- Sr2LuFeO6 (Fm-3m): r²SCAN (remark: not the ground state) conduction-band effective mass 0.87 m_0